Computed values

At the r²SCAN with spin-orbit coupling level, LaLuSe₃ (P2₁/m) shows a r2SCAN spin splitting at the valence band maximum of 0.000 meV, a linear-in-k spin-splitting parameter of the valence band edge from r²SCAN of 0.00 eV Å, a relative weight of the Rashba component in the r2SCAN valence-band-edge spin texture of 0.00 %, a r2SCAN spin splitting at the conduction band minimum of 0.000 meV and a linear-in-k spin-splitting parameter of the conduction band edge from r²SCAN of 0.00 eV Å.
At the r²SCAN with spin-orbit coupling level, Ti₁₂GeW₂O₃₂ (C2) shows a r2SCAN spin splitting at the valence band maximum of 0.000 meV, a linear-in-k spin-splitting parameter of the valence band edge from r²SCAN of 0.00 eV Å, a relative weight of the Rashba component in the r2SCAN valence-band-edge spin texture of 0.00 %, a r2SCAN spin splitting at the conduction band minimum of 7 meV and a linear-in-k spin-splitting parameter of the conduction band edge from r²SCAN of 0.21 eV Å.
At the r²SCAN with spin-orbit coupling level, BiSc₄IrSb₄I₃₀ (P1) shows a r2SCAN spin splitting at the valence band maximum of 21 meV, a linear-in-k spin-splitting parameter of the valence band edge from r²SCAN of 0.14 eV Å, a relative weight of the Rashba component in the r2SCAN valence-band-edge spin texture of 24 %, a uniaxial share of the spin texture around the valence band maximum, calculated with r2SCAN of 92 % and a r²SCAN-calculated overall uniaxial share of spin polarisation at the valence band edge of 88 %.
At the r²SCAN with spin-orbit coupling level, GeTe₂ (I4̄2d) shows a r2SCAN spin splitting at the valence band maximum of 42 meV, a linear-in-k spin-splitting parameter of the valence band edge from r²SCAN of 0.64 eV Å, a relative weight of the Rashba component in the r2SCAN valence-band-edge spin texture of 0.00 %, a uniaxial share of the spin texture around the valence band maximum, calculated with r2SCAN of 50 % and a r²SCAN-calculated overall uniaxial share of spin polarisation at the valence band edge of 50 %.
According to r²SCAN with spin-orbit coupling, Li₆Cd₂ZnSi₃Se₁₂ (Pmn2₁) has a r2SCAN spin splitting at the valence band maximum of 0.000 meV, a linear-in-k spin-splitting parameter of the valence band edge from r²SCAN of 0.13 eV Å, a relative weight of the Rashba component in the r2SCAN valence-band-edge spin texture of 13 %, a uniaxial share of the spin texture around the valence band maximum, calculated with r2SCAN of 83 % and a r²SCAN-calculated overall uniaxial share of spin polarisation at the valence band edge of 78 %.
At the r²SCAN with spin-orbit coupling level, Ba₂₄YTh₆PaS₅₆ (Amm2) shows a r2SCAN spin splitting at the valence band maximum of 0.000 meV, a linear-in-k spin-splitting parameter of the valence band edge from r²SCAN of 0.01 eV Å, a relative weight of the Rashba component in the r2SCAN valence-band-edge spin texture of 0.00 %, a r2SCAN spin splitting at the conduction band minimum of 1 meV and a linear-in-k spin-splitting parameter of the conduction band edge from r²SCAN of 0.01 eV Å.